Simulation summary

Crystal & Symmetry & Case & measured & Theory & Remark & Magnetic moment per atom [μB/atom] \\
\hline
orthorhombic CoZrTiSi$_{2}$ & F222, #22 & - & - & DFT (PBEsol) & doubtful: it relaxed to a cell whose proportions differ from the given one's by over 8% & 0.2 \\
monoclinic Sn$_{2}$TiIn$_{3}$O$_{6}$ & C2/m, #12 & - & - & HSE06 hybrid DFT & - & 0.1 \\
tetragonal Co$_{2}$NdB$_{2}$ & I4/mmm, #139 & - & saturation moment per atom 0.252 μB & rMS-RPBEl & - & 0.6 \\
tetragonal GaMn$_{2}$W(1 1 0) & P4/mmm, #123 & thickness t = 8.4 Å & - & HSE06 hybrid DFT & - & 1.4 \\